Within RPBE, B diffusion in bulk hcp Ru (remark: the same calculation in r2SCAN missed its lab check) is found to have an energy penalty for substitutional occupancy by B relative to its most stable state there of 1.10 eV and an E(B_i) − E(most stable B state there) of 0.00 eV. gaseous ZnMe2(py) (name: dimethyl(pyridine)zinc) was studied in G0W0@ωB97X-D3(BJ)//ωB97X-D3(BJ) (remark: not checked against measurements), where its negative of the energy of occupied level 20 relative to vacuum, counted from the highest, degenerate levels grouped equals 20.8 eV, its negative of the energy of occupied level 21 relative to vacuum, counted from the highest, degenerate levels grouped equals 21.1 eV, its negative of the energy of occupied level 22 relative to vacuum, counted from the highest, degenerate levels grouped equals 24.8 eV, its negative of the energy of occupied level 23 relative to vacuum, counted from the highest, degenerate levels grouped equals 25.8 eV and its negative of the energy of occupied level 24 relative to vacuum, counted from the highest, degenerate levels grouped equals 29.7 eV. The (F<sub>i</sub>–Ti<sub>Si</sub>) defect complex in 4H-silicon carbide (4H polytype, charge 0, spin 1/2, on the quasi-cubic site of Si, about Cs symmetry, nucleus: Si with 4 C at 1.81 to 1.96 Å and 1 Ti at 2.58 Å, 2.58 Å from the atom with the most spin) was studied in HSE06 (remark: this charge is never the stable one; rough, as it's sensitive to the k-mesh; the isotropic part lacks core polarization), where its ²⁹Si Fermi contact term equals -1.30 MHz and its axial component b of the ²⁹Si hyperfine tensor (A∥ = a + 2b) equals -0.91 MHz. Within LAK on r²SCAN geometries, an O atom (bonded to 1 In, 1 Ga and 2 Zn; 3.66 Å from the defect) at an O vacancy with one H 2.2 Å away (charge -1; as H on metal; the missing O was bonded to 2 In and 1 Zn; the metals nearest to the vacant site are Zn at 1.7 Å, In at 2.0 Å, In at 2.4 Å, Zn at 2.9 Å and Ga at 3.5 Å) in amorphous InGaZnO_x (In/Ga/Zn molar ratio 2/1/2) (remark: such values missed their lab check; a learned potential made the glass; metals trap two of the electrons, and in HSE06 such forms are almost never as stable as charge +1) is found to have a nuclear quadrupole coupling constant C_Q of ¹⁷O of -1.34 MHz. Within r²SCAN+rVV10, initially bare Ir(100), after adsorbing 6.8 Br per nm² (1.18 nm² cell) (remark: from a provisional projection) is found to have a mean ICOHP of the intact Ir–Ir back bonds before modification, for surface Ir bonded to 1 Br of the added atoms of -1.62 eV and a post-modification mean ICOHP of surviving Ir-Ir back bonds at surface Ir bonded to 1 added Br of -1.54 eV. An O atom (bonded to 3 In and 1 Ga at 1.83 to 2.26 Å) (the higher in coupling of 2 such) in non-crystalline In-Ga oxide of metal composition In:Ga = 2:1 (defect-free, quenched sample 3) was studied in LAK on r²SCAN geometries (remark: such values missed their lab check; a learned potential made the glass), where its nuclear quadrupole coupling constant C_Q of ¹⁷O equals -1.37 MHz. The (V<sub>N</sub>–Y<sub>Al</sub>) defect complex in 2H-aluminum nitride (charge -1, spin 1, about Cs symmetry, nucleus: Al with 3 N at 1.90 to 1.95 Å, 2.91 Å from the atom with the most spin, mean of 2 alike) was studied in PBEsol on HSE06 geometries (remark: the ground state is unsure), where its ²⁷Al nuclear quadrupole coupling constant (NQCC) equals -3.92 MHz and its Voronoi atomic spin population ρ equals 0.257 electrons. The band of the Hf-N stretch of NH bonded to C and Hf (one mode per cell) at the reacting site after the step O-HfCl3* + MeNH2 → O-HfCl2(NHMe)* + HCl (earlier: HfCl4 binds at O-H and loses Cl as HCl) on OH-terminated α-cristobalite SiO<sub>2</sub>(101) with 4.9 single Si-OH groups per nm² (1.6 nm² cell) was studied in r²SCAN+rVV10 (remark: the product may have lower forms), where its mean bond distance of the stretching bonds equals 2.050 Å and its bond-parallel Cartesian force constant k<sub>∥</sub> between the two bonded atoms equals 15.4 eV/Å². Within HISS, Ir<sub>Zr</sub> in baddeleyite (zirconium dioxide) (net spin 4 μB at charge +3 and 3 μB at charge +2) (remark: the spin is unsure) is found to have an offset ΔQ of the potential energy curve minima for charge states +3 and +2 of 2.64 amu^½ Å and a largest single-atom relaxation between charge states +3 and +2 of 0.15 Å. Within RPBE, Mg_5/TiN(100) (clean surface) (lowest form found, unreacted with the surface) (remark: the same calculation in r2SCAN+rVV10 missed its lab check; a larger cell may hold a lower, longer shape; the flat form may be barely stable, or a saddle) is found to have a −E<sub>form</sub> per atom of the adsorbed cluster, relative to isolated adatoms (positive = stable) of 0.54 eV, a detachment energy of one atom to an isolated adatom of 0.56 eV, an energy per atom relative to the bulk metal of 0.55 eV, an E<sub>b</sub> = (E<sub>slab</sub> + n E<sub>atom</sub> − E<sub>cluster</sub>/slab)/n of 0.78 eV and an energy cost of dividing into two surface-bound clusters with 3 and 2 atoms of 1.07 eV. The band of the antisymmetric deformation of CH3 bonded to Al (2 modes per cell) at the reacting site after the step O-H* + AlMe3 → O-AlMe2* + CH4 on hydroxylated monoclinic HfO<sub>2</sub>(-111) slab carrying 2.3 bridging and 2.3 terminal OH groups per square nanometer (1.3 nm² cell) was studied in r²SCAN+rVV10 (remark: such values missed their lab check in r2SCAN+rVV10; the product may have lower forms), where its intensity-weighted ⟨ν̃_harm⟩ equals 1439 cm-1 and its harmonic frequency ω of the deuterated analog (D for H) equals 1040 cm-1. anatase TiO2 with 2 Y for Ti and 1 Mo for Ti in 16 formula units (lowest arrangement found, stress-free, space group P1) was studied in r²SCAN+rVV10 (remark: not checked against measurements), where its maximum atomic displacement of O relative to its ideal position equals 0.70 Å. Within LAK on r²SCAN geometries, an O atom (neighbours Zn at 1.85 Å (which has 3 O), Zn at 2.01 Å (4 O), Zn at 2.07 Å (4 O), In at 2.09 Å (5 O); 3.67 Å from the defect) at an O vacancy (charge +2; the missing O was bonded to 1 In and 2 Zn; nearest metals Zn at 2.0 Å, In at 2.1 Å, Zn at 2.4 Å, Zn at 3.4 Å and Zn at 3.4 Å) in non-crystalline In-Zn oxide of metal composition In:Zn = 1:1 (remark: such values missed their lab check; a learned potential made the glass; includes a lasting rearrangement of the glass; the sign means little, as η is near 1) is found to have a nuclear quadrupole coupling constant C_Q of ¹⁷O of -2.72 MHz and an EFG asymmetry parameter η of 0.97. Within HSE06, the (Si<sub>Ga</sub>–Li<sub>Ga</sub>) defect complex in monoclinic gallium(III) oxide (charge 0, spin 1/2, on the Ga site with 4 O at a mean 1.84 Å and the Ga site with 4 O at a mean 1.84 Å, about C1 symmetry, nucleus: Ga with 6 O at 1.93 to 2.08 Å, 2.01 Å from the atom with the most spin) is found to have a ⁶⁹Ga quadrupole coupling constant of 10.5 MHz, an EFG asymmetry parameter η of 0.88, a Voronoi atomic spin population ρ of -0.006 electrons, a spin-up minus spin-down s occupation in the atom's PAW sphere of -0.004 electrons and a p contribution to the site's PAW-sphere spin magnetisation of -0.007 electrons. Within CCSD(T)//ωB97X-D3(BJ), the gas-phase dissociative ionization e⁻ + GeMe2(NMe2) → GeMe(NMe2) + CH3⁺ + 2 e⁻ (remark: not checked against measurements) is found to have a 0 K thermochemical threshold energy of 11.24 eV. the reaction Ni(CH2CHCH2)* → Ni* + CH2CHCH2* on Si-terminated NiSi2(111) precovered with 15.6 Ni per nm² (1.15 nm² cell) was studied in harmonic transition-state theory on RPBE//rev-vdW-DF2 (remark: the saddle has no imaginary mode on a rigid slab; DFT didn't follow the whole path), where its log10(k<sub>1</sub>/s⁻¹), forward step, T = 200 °C equals -2.9, its log10(k<sub>1</sub>/s⁻¹), forward step, T = 300 °C equals -0.3, its log10(k<sub>1</sub>/s⁻¹), forward step, T = 400 °C equals 1.5 and its log10(k<sub>rev</sub>/s⁻¹) at 300 °C, per site at unit coverages equals 6.5. Within DLPNO-CCSD(T)/CBS//B3LYP-D4 plus ωB97M-V/SMD solvation, the aqueous oxidation of the In-As bond of In(OH)2(H2O)-AsH2 (a cluster model of InAs) by H2O2 (3 further explicit waters, etchant at 1 mol/L, multistep oxidation) (remark: this method missed its lab check; the change with temperature is unreliable; the metal has fewer neighbors than in many solids, so may react far more easily than its film; the metal may hold too few waters; ωB97M-V's barriers on metals are below measured ones) is found to have a log10 of the Eyring rate constant per bond (s⁻¹) at 80 °C and 1 M etchant of -1.8. Within rev-vdW-DF2, interstitial F beneath the Si-terminated (10-11) surface of hexagonal MoSi<sub>2</sub> (the most weakly bound atom of an adsorbed layer of 5.6 F atoms/nm² (4 per cell), with the others left on the surface, most stable site 2.15 to 4.3 Å deep) (remark: metastable, as a structure with a displaced host atom lies lower) is found to have a height of the fluorine atom over the uppermost atoms of the pristine surface of -3.36 Å, a r(F–nearest Si) of 1.81 Å, a r(F–nearest Mo) of 2.07 Å, a nearest-neighbor F–F distance between this atom and the rest of the layer of 4.64 Å and a Bader net atomic charge Q(F) of -0.98 e. A Si dangling bond (backed by three Si, a centre of the Pb family) near the interface of SiO<sub>2</sub> on fully strained Si<sub>0.75</sub>Ge<sub>0.25</sub>(110) (a<sub>∥</sub> = a_Si) (0.7 Å into the Si0.75Ge0.25 from interface 2, total charge 0, reaction: Si-H + H2O → Si-OH + H2) was studied in r2SCAN (remark: one path at one site in one model; the bonds that change differ from those named; not checked against measurements), where its relative energy of the transition structure (zero: neutral passivated defect alone + gaseous H<sub>2</sub>O) equals 1.72 eV. Within r²SCAN+rVV10, a neutral Te atom on Si's site in clean Si(001)-(2×1) surface with As as the topmost atomic layer (2.36 nm² cell) (remark: this method missed its lab check) is found to have an E<sub>seg</sub>(9→2), negative = favourable of -0.88 eV, a third-layer segregation energy between the dimer rows, referenced to the ninth layer, negative if favourable of -0.09 eV, an energy change on moving the atom from the ninth to the fourth layer, beneath a dimer row of 0.23 eV and a segregation energy from the ninth to the sixth atomic layer, negative if favourable of -0.01 eV. a free-standing (001) slab of polar orthorhombic (Pca21) ZrO<sub>2</sub> with 6 cation layers (polar axis c, 1×2 cell, with 2 × (OH⁻ added on the positive face and H⁺ added on the negative face), doped with 1 Ca for Zr and 1 O vacancy per 53 Å² cell, dopants in the middle layers) was studied in r²SCAN+rVV10 (remark: not checked against measurements; includes a rearrangement of a face), where its energy of solution per Ca ion, rock-salt CaO taken up, monoclinic ZrO<sub>2</sub> given off equals 0.026 eV per Ca. Within harmonic transition-state theory on r²SCAN+rVV10//rev-vdW-DF2, (CH₃)₂NNH₂* → N(CH₃)₂* + NH₂* on PF₃/Mo(110) (PF₃ precoverage = 3.6 nm⁻²) (1.12 nm² cell) (remark: the same calculation in rev-vdW-DF2 missed its lab check on clean surfaces' barriers; any barrier to entering the layer is left out; may be too fast, as any rise to the separated fragments isn't counted) is found to have a base-10 logarithm of the reaction probability per incident gas molecule at 300 °C, if not blocked by the layer of 0.0. the gas-phase protolysis MoCp2Cl2 + N2H4 → Mo(NH2NH)CpCl2 + CpH was studied in ωB97M-V//ωB97X-D3(BJ) (remark: this method missed its lab check on transition metals' reaction enthalpies), where its molar reaction enthalpy Δ<sub>r</sub>H at T = 298 K equals 26.3 kJ/mol, its Gibbs free energy of reaction at 100 °C and 1 bar equals 16.0 kJ/mol, its Gibbs free energy of reaction at 200 °C and 1 bar equals 13.1 kJ/mol, its Gibbs free energy of reaction at 300 °C and 1 bar equals 10.3 kJ/mol and its Gibbs free energy of reaction at 400 °C and 1 bar equals 7.4 kJ/mol. Within LAK on r²SCAN+rVV10 geometries, MoTe<sub>2</sub> (2H polytype, P63/mmc) containing 4.1×10²⁰ N atoms per cm³ on 1.56% of its Te lattice sites (bulk layered crystal, periodic array of neutral dopants, at the undoped r2SCAN+rVV10 lattice, no spin-orbit coupling) (remark: not checked against measurements) is found to have a calculated forbidden energy gap of the dopant-free host of 0.941 eV and a calculated doped-supercell band gap (filled to empty bands, sampled k-points) of 0.218 eV.